Simulation summary

Formula; Space group; Case; Functional; Remark; Result
BaMgS2(100); Pnma; 10.7 Å film; HSE06 hybrid DFT; -; valence band maximum below the vacuum level 5.7 eV
AsBe26Te27; F-43m; -; SCAN; doubtful; maximum site-projected spin moment 0.107 Bohr magnetons